With harmonic transition-state theory on RPBE//rev-vdW-DF2, we obtain for the reaction SiBr3N(CH3)2* → N(CH3)2* + SiBr3* on Si-terminated Mo5Si3(110) (remark: only an estimate, as no saddle converged; further bonds break past the saddle; the reactant is unbound in this method, so this means little) a log10(kf/s⁻¹) at 200 °C of 8.6, a log10(kf/s⁻¹) at 300 °C of 9.2 and a log10(kf/s⁻¹) at 400 °C of 9.7.
With harmonic transition-state theory on r²SCAN+rVV10//rev-vdW-DF2, we obtain for the reaction CH₃CH₂OH* → CH₃CHOH* + H* on Ru(0001) precovered with 1.3 DMPD per nm² (1.59 nm² cell, dmpd: 2,4-dimethylpentadienyl) (remark: the same calculation in rev-vdW-DF2 missed its lab check on clean surfaces' barriers) a log10(kf/s⁻¹) at 200 °C of 6.5, a log10(kf/s⁻¹) at 300 °C of 7.5, a log10(kf/s⁻¹) at 400 °C of 8.3 and a log₁₀(k_−1/s⁻¹), reverse step, per site with θ = 1 for each reacting adsorbate, T = 300 °C of 4.7.
Calculations on Mo(CO)₂(NO)* dissociation into Mo(CO)₂* and NO* on Mo(110) with harmonic transition-state theory on optB88-vdW//rev-vdW-DF2 (remark: the same calculation in rev-vdW-DF2 missed its lab check on barriers; the barrier may be far too high, as the path may not begin at the reactant's lowest pose; no saddle, as the path falls straight to the products) yield a log10(kf/s⁻¹) at 200 °C of 5.6, a log10(kf/s⁻¹) at 300 °C of 6.8, a log10(kf/s⁻¹) at 400 °C of 7.7 and a log₁₀(k_−1/s⁻¹), reverse step, per site with θ = 1 for each reacting adsorbate, T = 300 °C of 7.3.
Calculations on cyclo[CH₂CH₂CH₂CH₂CH]* → cyclo[CH₂CH₂CH₂CHCH]* + H* on Al/Cu-terminated θ-CuAl₂(101) with harmonic transition-state theory on RPBE//rev-vdW-DF2 yield a log10(kf/s⁻¹) at 200 °C of 2.6, a log10(kf/s⁻¹) at 300 °C of 4.3, a log10(kf/s⁻¹) at 400 °C of 5.6 and a log₁₀(k_−1/s⁻¹), reverse step, per site with θ = 1 for each reacting adsorbate, T = 300 °C of 5.8.
Calculations on the dissociation of adsorbed SiHCl₃ into adsorbed SiCl₃ and adsorbed H on the Si-terminated (011) surface of PtSi (b < a < c setting) precovered with 5.1 F per nm² (1.58 nm² surface supercell) with harmonic transition-state theory on rev-vdW-DF2 (remark: this method missed its lab check on clean surfaces' barriers; may be too fast, as any rise to the separated fragments isn't counted) yield a log10(kf/s⁻¹) at 200 °C of 3.6, a log10(kf/s⁻¹) at 300 °C of 5.0, a log10(kf/s⁻¹) at 400 °C of 6.0 and a log10 γ (reaction probability per gas-phase collision with the surface, no blocking by the layer, 300 °C) of -8.5.
With harmonic transition-state theory on optB88-vdW//rev-vdW-DF2, we obtain for the Langmuir–Hinshelwood step WBr₅* + Si* → WBr₄* + SiBr* on Si-precovered (14.5 Si per nm²), Si-terminated tetragonal WSi₂(112) (1.24 nm² surface supercell) (remark: the same calculation in rev-vdW-DF2 missed its lab check on clean surfaces' barriers; it may split as it lands; the surface itself rearranges; the search may have missed a lower arrangement of the layer; only an estimate, as no saddle converged; may be too fast, as any rise to the separated fragments isn't counted) a log10 of the forward rate constant in site⁻¹ s⁻¹ at 200 °C and unit coverages of -3.8, a log10 of the forward rate constant in site⁻¹ s⁻¹ at 300 °C and unit coverages of -0.9 and a log10 of the forward rate constant in site⁻¹ s⁻¹ at 400 °C and unit coverages of 1.1.
Calculations on the reaction TiCpCl3* → TiCl3* + (Cp)* on Al-terminated γ-TiAl(110) precovered with 6.6 H per nm² (1.37 nm² surface supercell) with harmonic transition-state theory on rev-vdW-DF2 (remark: this method missed its lab check on clean surfaces' barriers; the layer rearranges into a lower form than its reference; counts from the reactant's rearranged layer; the top may be too high, as its layer is in a higher form than the reactant's; DFT didn't follow the whole path; may be too fast, as any rise to the separated fragments isn't counted) yield a log10(kf/s⁻¹) at 200 °C of 2.8, a log10(kf/s⁻¹) at 300 °C of 4.6 and a log10(kf/s⁻¹) at 400 °C of 5.8.
With harmonic transition-state theory on optB88-vdW//rev-vdW-DF2, we obtain for scission of SiH₃CH₃* into CH₃* and SiH₃* on Si-terminated MoSi₂ (112) in its tetragonal form, precovered with 19.4 Mo atoms per nm² (1.24 nm² surface supercell) (remark: the same calculation in rev-vdW-DF2 missed its lab check on clean surfaces' barriers; an adsorbed state may be short-lived; it may split as it lands) a log10(kf/s⁻¹) at 200 °C of 7.0, a log10(kf/s⁻¹) at 300 °C of 7.9 and a log10(kf/s⁻¹) at 400 °C of 8.5.
With harmonic transition-state theory on optB88-vdW//rev-vdW-DF2, we obtain for the decomposition of surface-bound CH₄ to surface-bound CH₃ and H on Si-terminated Mo₃Si(110) bearing a CH₃ precoverage of 7.4 per nm² (1.35 nm² surface supercell) (remark: the same calculation in rev-vdW-DF2 missed its lab check on clean surfaces' barriers; the layer has a lower arrangement that the search missed; the barrier may be too high, as the path starts above the reactants' lowest state; the layer rearranges into a higher form than its reference, and a lower one may exist) a log10(kf/s⁻¹) at 200 °C of -3.9, a log10(kf/s⁻¹) at 300 °C of -1.6, a log10(kf/s⁻¹) at 400 °C of 0.1 and a log10 γ (reaction probability per gas-phase collision with the surface, no blocking by the layer, 300 °C) of -12.8.
With harmonic transition-state theory on rev-vdW-DF2, we obtain for the NH₂ + O → NH + OH reaction with all species adsorbed on Si/Ti-terminated Ti₅Si₃(0001) (remark: this method missed its lab check on barriers; the program warned about an electronic state; an adsorbed atom has sunk below the surface; a much lower path may exist) a log10 of the forward rate constant in site⁻¹ s⁻¹ at 200 °C and unit coverages of -14.7, a log10 of the forward rate constant in site⁻¹ s⁻¹ at 300 °C and unit coverages of -9.9 and a log10 of the forward rate constant in site⁻¹ s⁻¹ at 400 °C and unit coverages of -6.6.
With harmonic transition-state theory on r²SCAN+rVV10//rev-vdW-DF2, we obtain for the reaction CN* → C* + N* on Ni/Si-terminated NiSi(111) (remark: the same calculation in rev-vdW-DF2 missed its lab check on barriers) a log10(kf/s⁻¹) at 200 °C of -3.4 and a log10(kf/s⁻¹) at 300 °C of -0.5.
With harmonic transition-state theory on RPBE//rev-vdW-DF2, we obtain for the reaction SiH3N(CH3)2* → SiH2N(CH3)2* + H* on Si-terminated CoSi2(111) precovered with 5.4 Co per nm² (1.12 nm² cell) (remark: an adsorbed state may be short-lived; it may split as it lands; no saddle was found on the path; may be too fast, as any rise to the separated fragments isn't counted) a log10(kf/s⁻¹) at 200 °C of 13.0, a log10(kf/s⁻¹) at 300 °C of 13.1 and a log10(kf/s⁻¹) at 400 °C of 13.1.
Calculations on the reaction Ti(CH3)2Cp2* → Ti(cyclo[CCHCHCHCH])(CH3)2(Cp)* + H* on Si-terminated C54-TiSi2(111) precovered with 8.8 Si per nm² (1.82 nm² surface supercell) with harmonic transition-state theory on optB88-vdW//rev-vdW-DF2 (remark: the same calculation in rev-vdW-DF2 missed its lab check on clean surfaces' barriers; a pose with a barely broken bond is lower; an adsorbed state may be short-lived; the search may have missed a lower arrangement of the layer; may be too fast, as any rise to the separated fragments isn't counted) yield a log10(kf/s⁻¹) at 200 °C of 3.2, a log10(kf/s⁻¹) at 300 °C of 4.7 and a log10(kf/s⁻¹) at 400 °C of 5.8.
Calculations on the reaction Al(CH3)2Cl* → Al(CH3)Cl* + CH3* on Al/Ni-terminated NiAl(110) precovered with 3.0 (EtCp) per nm² (1.64 nm² cell) with harmonic transition-state theory on rev-vdW-DF2 (remark: this method missed its lab check on clean surfaces' barriers; it may split as it lands; may be too fast, as any rise to the separated fragments isn't counted) yield a log10(kf/s⁻¹) at 200 °C of -4.9, a log10(kf/s⁻¹) at 300 °C of -2.0 and a log10(kf/s⁻¹) at 400 °C of 0.1.
With harmonic transition-state theory on rev-vdW-DF2, we obtain for CH₃CH₂I* decomposition to C₂H₅* + I* over Rh(111) in the presence of coadsorbed ethylcyclopentadienyl (EtCp) at 1.9 nm⁻² (1.57 nm² surface supercell) (remark: this method missed its lab check on clean surfaces' barriers) a log10(kf/s⁻¹) at 200 °C of 9.9, a log10(kf/s⁻¹) at 300 °C of 10.5, a log10(kf/s⁻¹) at 400 °C of 10.9 and a log₁₀(k_−1/s⁻¹), reverse step, per site with θ = 1 for each reacting adsorbate, T = 300 °C of 0.1.
With harmonic transition-state theory on RPBE//rev-vdW-DF2, we obtain for the reaction CH3NC(CH3)NCH2* → CH3NC(CH3)NCH* + H* on Al/Ru-terminated RuAl(110) a log10(kf/s⁻¹) at 200 °C of 12.9, a log10(kf/s⁻¹) at 300 °C of 13.0, a log10(kf/s⁻¹) at 400 °C of 13.0, a log₁₀(k_−1/s⁻¹), reverse step, per site with θ = 1 for each reacting adsorbate, T = 300 °C of 7.5 and a log10 of the reactive sticking probability at 300 °C of 0.0.
Calculations on the reaction Ir(EtCp)(chd)* → Ir(cyclo[C(CHCH3)CHCHCHCH])(chd)* + H* on Ir(111) precovered with 5.6 CO per nm² (1.61 nm² cell, chd: 1,3-cyclohexadiene) with harmonic transition-state theory on RPBE//rev-vdW-DF2 (remark: may be too fast, as any rise to the separated fragments isn't counted; the reactant is unbound in this method, so this means little) yield a log10(kf/s⁻¹) at 200 °C of 1.8, a log10(kf/s⁻¹) at 300 °C of 3.7 and a log10(kf/s⁻¹) at 400 °C of 5.1.
With harmonic transition-state theory on r²SCAN+rVV10//rev-vdW-DF2, we obtain for the reaction ScCp2Cl* + H* → ScCp2* + HCl* on Al/Sc-terminated Al3Sc(111) precovered with 10.3 H per nm² (2.03 nm² surface supercell) (remark: the same calculation in rev-vdW-DF2 missed its lab check on clean surfaces' barriers; the saddle has no imaginary mode on a rigid slab; may be too fast, as any rise to the separated fragments isn't counted) a log10 of the forward rate constant in site⁻¹ s⁻¹ at 200 °C and unit coverages of -9.0, a log10 of the forward rate constant in site⁻¹ s⁻¹ at 300 °C and unit coverages of -5.1 and a log10 of the forward rate constant in site⁻¹ s⁻¹ at 400 °C and unit coverages of -2.5.
Calculations on the reaction CHNH* → CH* + NH* on Si-terminated HfSi(210) (axes b < c < a) with harmonic transition-state theory on rev-vdW-DF2 (remark: this method missed its lab check on barriers) yield a log10(kf/s⁻¹) at 200 °C of 3.5, a log10(kf/s⁻¹) at 300 °C of 5.3, a log10(kf/s⁻¹) at 400 °C of 6.5 and a log₁₀(k_−1/s⁻¹), reverse step, per site with θ = 1 for each reacting adsorbate, T = 300 °C of -4.6.
Calculations on the dissociation of adsorbed SiH₃CH₃ into adsorbed CH₃ and SiH₃ on Si-terminated NbSi₂(101̄2) with 9.1 preadsorbed Cl atoms per nm² (1.53 nm² surface supercell) with harmonic transition-state theory on rev-vdW-DF2 (remark: this method missed its lab check on clean surfaces' barriers; the surface itself rearranges; an adsorbed state may be short-lived; the layer has a lower arrangement that the search missed; the layer rearranges into a lower form than its reference; the search may have missed a lower arrangement of the layer; may include a further rebuilding of the surface; only an estimate, as no saddle converged) yield a log10(kf/s⁻¹) at 200 °C of -4.8, a log10(kf/s⁻¹) at 300 °C of -2.3 and a log10(kf/s⁻¹) at 400 °C of -0.6.
Calculations on the Al(CH₃)₃* → Al(CH₃)₂* + CH₃* step on Al-terminated Al₃Ti(110) already holding 3.6 CH₃CH(CH₃)O* per nm² (1.4 nm² surface supercell) with harmonic transition-state theory on RPBE//rev-vdW-DF2 (remark: an adsorbed state may be short-lived; the saddle has no imaginary mode on a rigid slab; the layer rearranges into a higher form than its reference, and a lower one may exist; the reactant is unbound in this method, so this means little) yield a log10(kf/s⁻¹) at 200 °C of -10.1, a log10(kf/s⁻¹) at 300 °C of -6.7 and a log10(kf/s⁻¹) at 400 °C of -4.3.
With harmonic transition-state theory on RPBE//rev-vdW-DF2, we obtain for the reaction Ta(N(CH3)2)5* → Ta(N(CH3)2)4* + N(CH3)2* on N-terminated ε-TaN(10-11) (remark: the reactant is unbound in this method, so this means little) a log10(kf/s⁻¹) at 200 °C of 13.0, a log10(kf/s⁻¹) at 300 °C of 13.1 and a log10(kf/s⁻¹) at 400 °C of 13.1.
With harmonic transition-state theory on optB88-vdW//rev-vdW-DF2, we obtain for HCl* → Cl* + H*, RhAl(110), Al/Rh-terminated, 7.9 P·nm⁻² pre-adsorbed (1.01 nm² surface supercell) (remark: the same calculation in rev-vdW-DF2 missed its lab check on clean surfaces' barriers; the layer has a lower arrangement that the search missed; the surface itself rearranges; the search may have missed a lower arrangement of the layer) a log10(kf/s⁻¹) at 200 °C of 12.0, a log10(kf/s⁻¹) at 300 °C of 11.9, a log10(kf/s⁻¹) at 400 °C of 11.9 and a log10 of the reactive sticking probability at 300 °C of 0.0.
With harmonic transition-state theory on rev-vdW-DF2, we obtain for the formation of acac* and O* from CH₃C(O)₂CHC(CH₃)O* on the (111) surface of Pt (acac: acetylacetonate) (remark: this method missed its lab check on barriers) a log10(kf/s⁻¹) at 200 °C of 6.1, a log10(kf/s⁻¹) at 300 °C of 7.4, a log10(kf/s⁻¹) at 400 °C of 8.3 and a log₁₀(k_−1/s⁻¹), reverse step, per site with θ = 1 for each reacting adsorbate, T = 300 °C of 4.8.